[r2SCAN+rVV10 shifted to the HSE06 gap] Cd4Te3Se (space group R3m): refractive index for 589 nm light polarised normal to the c axis = 2.85, c-axis refractive index at 589 nm = 2.88
[r2SCAN+U shifted to the HSE06 gap] GeV3O9 (space group Cc, #9): refractive index for 589 nm light polarised at an angle of 6° to the a-axis = 2.43, n(589 nm) nearly ⊥ ab = 2.93, b-axis refractive index at 589 nm = 3.02
[r2SCAN+rVV10 shifted to the HSE06 gap] Ba2BiUS6 (space group C2/m, #12): b-axis refractive index at 589 nm = 2.93, refractive index at 589 nm nearly parallel to a* = 2.93, n (λ = 589 nm, E at 5° to c) = 2.96
[r2SCAN+rVV10 shifted to the HSE06 gap] C7H10AgN3O3 (space group P-1, #2): n (λ = 589 nm, E at 41° to c) = 1.65, refractive index for 589 nm light polarised at an angle of 41° to the a-axis = 1.88, refractive index for 589 nm light polarised at an angle of 49° to the a-axis = 1.92
[r2SCAN+rVV10 shifted to the HSE06 gap] CsNaTcO4 (space group I-4, #82): refractive index for 589 nm light polarised normal to the c axis = 1.92, c-axis refractive index at 589 nm = 2.02
[r2SCAN+rVV10 shifted to the HSE06 gap] Li2SrCaSb2 (space group P-3m1): refractive index for 589 nm light polarised normal to the c axis = 3.55, c-axis refractive index at 589 nm = 3.62
[r2SCAN shifted to the HSE06 gap] SrPtSeO6 (space group P312, #149): refractive index for 589 nm light polarised normal to the c axis = 2.20, c-axis refractive index at 589 nm = 1.96
[r2SCAN+rVV10 shifted to the HSE06 gap] Ca2SbF (space group Cmce): refractive index along the a axis at 589 nm = 3.31, b-axis refractive index at 589 nm = 2.80, c-axis refractive index at 589 nm = 3.45